First-principles data

With r2SCAN, we obtain for the complex formed by As at a substitutional site and a Si self-interstitial in diamond cubic silicon in Fd-3m, cubic (spin magnetic moments of 1 and 0 μB in charge states 0 and -1, respectively) (remark: it has rearranged away from the named sites; such values missed their lab check) a ΔE_rel at q = 0, initial geometry q = -1 of 0.10 eV and a ΔE_rel at q = -1, initial geometry q = 0 of 0.11 eV.
Calculations on one impact of a neutral 50 eV Ar atom on (0001) surface of β-Si3N4 bearing 6.0 NH2 and 6.0 NH per nm², with 4.0 NH2 per nm² replaced by F (perpendicular impact, aimed 1.43 Å laterally from a F atom lying 0.2 Å beneath the top and 1.64 Å from a H atom 0.8 Å beneath the top, 0 K slab) with r2SCAN (remark: not checked against measurements; a longer run might end differently; one trajectory, not a mean) yield a lasting energy change of the relaxed slab holding the Ar and whatever left it, at rest, relative to the untouched slab and the free projectile of 10.37 eV.